gaseous Mo(allyl)(CO), name: (allyl)(carbonyl)molybdenum / r2SCAN-D4//ωB97X-D3(BJ) (remark: not checked against measurements; a ground state's spin is unsure) / vertical ionization energy: 6.75 eV / adiabatic ionization energy: 6.66 eV / vertical electron affinity: 0.94 eV / adiabatic electron affinity: 1.00 eV / anion vertical detachment energy: 0.99 eV
4H-SiC (space group P6₃mc) in which N replaces 6.25% of the C atoms (3.0×10²¹ cm⁻³), ordered array of neutral impurities on quasi-cubic (k) sites, 4 nearest-neighbor Si, pure host's r2SCAN lattice, local symmetry 3m, spin-orbit coupling neglected / r2SCAN (remark: the same calculation in HSE06 missed its lab check; another form is close in energy, and other methods may prefer it) / optical effective mass (undoped host with as many electrons in rigid bands): 0.509 m_e / unscreened plasma energy (undoped host with as many electrons in rigid bands): 2.86 eV
H₃PO₄-mediated Si–N bond cleavage in the Si(NH₂)(OH)₂-N(SiH₃)₂ cluster model of SiN_x in water, associative pathway, 3 additional explicit waters, etchant concentration 1 mol/L / LC-ωPBE-D3(BJ)/SMD//B3LYP-D4 (remark: this method missed its lab check; the change with temperature is unreliable; probably overstates the barrier, as another protonated group would leave first; ωB97M-V's Si-N barriers are far below those from measured etch rates) / log10 of the Eyring rate per bond in s⁻¹ (80 °C, 1 mol/L of etchant): 6.2 / log10 of the Eyring rate per bond in s⁻¹ (160 °C, 1 mol/L of etchant): 6.8
Y,Nb-codoped polar orthorhombic HfO₂ (Pca2₁) with 6.25% Y and 6.25% Nb on the cation sites, cell and ions relaxed to zero stress, single Hf₂₈Y₂Nb₂O₆₄ SQS cell, single-domain state, 1 along the long axis, 3 along P measured from the fluorite phase / r2SCAN (remark: not checked against measurements) / elastic constant C44: 92 GPa / elastic constant C55: 88 GPa / elastic constant C66: 129 GPa
low quartz (SiO₂), P_O, charge +1, spin 1, about C1 symmetry, nucleus: O with 2 Si at 1.62 to 1.63 Å, 2.87 Å from the atom with the most spin / r2SCAN on HSE06 geometries (remark: the ground state is unsure; in a test radical the isotropic part was over 25% off the all-electron value) / isotropic ¹⁷O hyperfine coupling a: -19.3 MHz / axial ¹⁷O hyperfine coupling b (A∥ = a + 2b): -4.52 MHz
amorphous indium gallium zinc oxide with an atomic ratio of In:Ga:Zn = 10:1:1, In atom (bonded to 5 O at 2.09 to 2.22 Å), pristine, quenched model 1 / LAK on r2SCAN geometries (remark: such values missed their lab check, which had only other elements; a learned potential made the glass; the sign means little, as η is near 1) / quadrupole coupling C_Q of ¹¹⁵In: 249 MHz
amorphous HfO2 with 6.7 OH per nm², reaction O-H* + Hf(MeCp)2Me(OMe) → O-Hf(MeCp)2(OMe)* + CH4 (Hf(MeCp)2Me(OMe) = methoxo(methyl)bis(methylcyclopentadienyl)hafnium) at a full inhibitor layer of butylphosphonic acid (bound by BuPO3H2 + OH* → PC4H10O3* + H2O; 3.3 per nm²), less one molecule per cell,, 1.19 nm² cell, gas at 10 Pa / transition-state theory on ωB97M-V//r2SCAN+rVV10 (remark: not checked against measurements; an unconfirmed saddle; one patch of a glass that a learned potential made; with estimated vibrations) / Arrhenius activation energy of the reaction from the adsorbed state (250 °C): 0.94 eV / log10 of the rate constant of the reaction from the adsorbed state in s⁻¹ (250 °C): 2.3 / log10 of the reaction probability per collision (250 °C): -4.5
the aqueous cleavage of the Si-N bond of Si(CH3)(NH2)2-NHSiH3 (a cluster model of SiCN) by HF2⁻, 3 further explicit waters, etchant at 1 mol/L, associative path / r2SCAN-D4/SMD//B3LYP-D4 (remark: this method missed its lab check; in ωB97M-V/SMD it lies below a neighboring minimum, so is no barrier from that side) / Gibbs energy of the second transition state relative to the separated reactants (2 H transfers, 25 °C): 32.4 kJ/mol / Gibbs energy of the third transition state relative to the separated reactants (H transfer, 25 °C): 32.8 kJ/mol
gaseous Si(NMe2)(OEt), name: (dimethylamido)(ethoxo)silicon / ωB97M-V without VV10//ωB97X-D3(BJ) / dipole moment: 0.71 D
isolated neutral Os–Pb atom pair, lowest state found, classical two-body scattering using the repulsive portion of V(R), COM collision energy / scalar-relativistic CCSD(T) (remark: not checked against measurements) / momentum-transfer cross section (at 100 eV): 6.03 Å² / momentum-transfer cross section (at 300 eV): 3.99 Å²
[Ga(NO₃)(H₂O)₅]²⁺ + NO₃⁻ = [Ga(NO₃)₂(H₂O)₄]⁺ + H₂O (aqueous), ligand, in any protonation state: nitrate / PBE0-D3(BJ)/SMD//B3LYP-D4 with 12 explicit outer waters (remark: the same calculation in ωB97M-V/SMD missed its lab check; the method's mean absolute error on like measurements is 2.2 log units) / log10 of the binding constant at 25 °C: 0.6
unimolecular dissociation pathway GaCl₂(OSiH₃)⁻ → SiH₃O⁻ + GaCl₂ in vacuum / ωB97M-V//ωB97X-D3(BJ) (remark: not checked against measurements) / dissociation energy at 0 K: 2.98 eV